Computed values

cubic Ca3ZnO (space group Pm-3m, #221) by GGA-PBEsol -> compression modulus 51 GPa
Ga2B2N3As (space group P3m1), at 6 GPa by r2SCAN+rVV10 -> average DOS within approximately ±0.2 eV of the Fermi level 0.221 states/eV per atom
orthorhombic NbWRu2Rh2 (space group Imm2, #44) by GGA-PBEsol -> atomic volume 14.9 Å3/atom
cubic Co3CuO (space group Pm-3m, #221) by r²SCAN -> formation energy -0.02 eV/atom
trigonal Cd3Zn3Se5Te (space group P3m1, #156), +1.6% biaxial strain in the (0001) plane by MS-PBEl -> atomic volume 27.7 Å3/atom
hexagonal CoWSb2 (space group P6_3/mmc, #194) by SOGGA11 -> formation energy 0.13 eV/atom
Ba2PbS3 (space group P-3m1) by GGA-PBEsol -> C33 73.34 GPa, C44 38.71 GPa, isotropic Poisson ratio (VRH) 0.279, isotropic aggregate V_P 3.989 km/s, v_t (polycrystal) 2.209 km/s, Debye temperature from elastic constants 236.7 K
tetragonal Fe3Zn (space group I4/mmm, #139) by MACE-MPA-0 (machine-learned potential) (remark: doubtful: it relaxed to a cell whose proportions differ from the given one's by over 8%) -> lowest zone-centre optic mode frequency (negative when imaginary) 134.8 cm⁻¹
tetragonal ordered Zr0.75Ti0.25O2 (space group I-42m, #121), +1.6% biaxial strain in the (001) plane, other dimensions held by revM06 -> calculated energy gap 7.25 eV
tetragonal Ni5GaP (space group P4/mmm, #123), on the lattice of Pd5GaP by HSEsol -> average DOS within approximately ±0.2 eV of the Fermi level 0.147 states/eV per atom
monoclinic InAlPSb (space group P2_1/m, #11), +2% biaxial strain in the (001) plane by HSE -> atomic volume 23.3 Å3/atom
rhombohedral MgCrF6 (space group R-3, #148) by r²SCAN -> magnetization M 0.25 μB per atom
monoclinic Sb3AsS6 (space group P2_1/m, #11) by HSE06+D3(BJ) -> calculated E_g (direct) 0.901 eV
rhombohedral Ba3RuS6 (space group R-3c, #167) by r2SCAN-L (remark: doubtful: it includes the strain energy of another functional's geometry) -> formation energy -1.37 eV/atom
BaAl2HfO6 (space group R-3) by MACE-MPA-0+D3(BJ) (machine-learned potential) (remark: without LO-TO splitting) -> highest optical phonon frequency at Γ 636 cm⁻¹
tetragonal Mn2IrNi3Ga2 (space group P-4m2, #115) by r²SCAN -> average DOS within approximately ±0.2 eV of the Fermi level 0.338 states/eV per atom, spin polarization around the Fermi energy -7.59 %, maximum spin magnetic moment on a single atom 3.739 μB, μ_orb of the most magnetic element 0.032 μB
hexagonal zirconium disulfide (space group P6_3mc, #186), +1% biaxial strain in the (0001) plane, other dimensions held by HSE06+D3 -> calculated E_g (direct) 2.546 eV, hole conductivity effective mass (directional harmonic mean) 0.864 m₀, total energy per atom referenced to zero strain 2.121 meV per atom, ⟨σ_∥⟩ (tension positive) 1.548 GPa
Cu3AgGa2Al2Te8 (space group C2), +0.8% biaxial strain in the (001) plane by HSE -> calculated energy gap 0.91 eV
rhombohedral InGaSc5Sb7 (space group R3m, #160) by r²SCAN -> crystallographic density D_x 4.304 g/cm3, nearest-neighbor distance averaged over all atoms 2.806 Å, cell parameter a 4.579 Å, lattice parameter c 80.40 Å, Sc-site bond length averaged over the 4 nearest neighbours 2.842 Å
hcp ruthenium, +1.6% biaxial strain in the (0001) plane by r²SCAN -> lowest zone-centre optic mode frequency (negative when imaginary) 198.1 cm⁻¹
tetragonal TiMoCo4Ag2 (space group P-4m2, #115) by MACE-MPA-0 (machine-learned potential) -> C44 74.62 GPa, isotropic Poisson ratio (VRH) 0.345
orthorhombic La4PtSeS2 (space group Imma, #74), Imma order with 46% unlike pairs by HSE (remark: doubtful: it includes the strain energy of another functional's geometry) -> formation energy -2.01 eV/atom
Fe2Co4Si3Ge (space group Pmm2), +2% uniaxial strain along [001] by GGA-PBEsol -> atomic volume 11.8 Å3/atom
AlB2-type uranium disilicide, +2% biaxial strain in the (10-10) plane by HSE -> magnetization M 0.67 μB per atom
tetragonal MnIr2Al3 (space group P4/mmm, #123), -2.4% biaxial strain in the (110) plane by GGA-PBEsol -> cell parameter a 2.938 Å, lattice parameter c 8.754 Å, crystallographic density D_x 11.44 g/cm3, nearest-neighbor distance averaged over all atoms 2.488 Å, shortest Al–neighbor distance in the first coordination shell 2.457 Å, longest Al bond length in the first coordination shell 3.000 Å
monoclinic C2H4Bi4 (space group Cc, #9) by B3LYP -> calculated energy gap 1.43 eV
monoclinic ordered In0.4Ga0.6P (space group Cm, #8) by vdW-DF2 -> calculated energy gap 0.22 eV [observed: In0.4Ga0.6P (alloy, F-43m): band gap = 1.85 eV (approximate, 30-35 nm film made by In ion implantation into GaP(111) and annealing)]
triclinic Ag2CuPO4 (space group P1, #1), +1.6% uniaxial strain along [001], other dimensions held by r²SCAN -> hole conductivity effective mass (directional harmonic mean) 2.681 m₀, total energy per atom referenced to zero strain 0.600 meV per atom, uniaxial stress (tension positive) 1.351 GPa
triclinic Ag2HgGeSe2Te2 (space group P1, #1) by r²SCAN (remark: doubtful: it includes the strain energy of another functional's geometry) -> formation energy -0.11 eV/atom
tetragonal carbon dioxide (space group P4_2/mnm, #136), at 4 GPa by DSH -> extinction coefficient at 589 nm 0.000, extinction coefficient at 193 nm 0.000
monoclinic W2ReSSe5 (space group Cm, #8), +1.5% biaxial strain in the (001) plane by rev-vdW-DF2 -> average DOS within approximately ±0.2 eV of the Fermi level 0.459 states/eV per atom, total energy per atom referenced to zero strain 4.858 meV per atom, ⟨σ_∥⟩ (tension positive) 2.409 GPa
monoclinic Ba2La2Cu2Se3S3 (space group Pm, #6), +4.5% biaxial strain in the (001) plane by GGA-PBEsol -> atomic volume 28.5 Å3/atom